DFT results

We ran LAK on r²SCAN geometries on a Zn atom (bonded to 5 O; to 6 O without the defect; 3.53 Å from the defect) at an O vacancy (charge +2; the missing O was bonded to 1 In, 1 Ga and 2 Zn; nearest metals Zn at 1.9 Å, Zn at 2.2 Å, Ga at 2.4 Å, In at 2.6 Å and Zn at 3.1 Å) in a-InGaZnO (In:Ga:Zn = 5:1:6) (remark: such values missed their lab check; a learned potential made the glass) and found that its zinc-67 quadrupolar coupling C_Q is 21.5 MHz.
When a Zn atom (bonded to 3 O and 1 H; to 4 O without the defect; 1.71 Å from the defect) at an O vacancy holding one H (charge +1; as H on metal; the missing O was bonded to 2 Ga and 1 Zn; nearest metals Ga at 1.7 Å, Zn at 1.8 Å, Ga at 3.0 Å, Zn at 3.3 Å and Ga at 3.5 Å) in amorphous Ga-Zn oxide (Ga:Zn = 2:1) is calculated with LAK on r²SCAN geometries (remark: such values missed their lab check; a learned potential made the glass), the zinc-67 quadrupolar coupling C_Q is 14.0 MHz.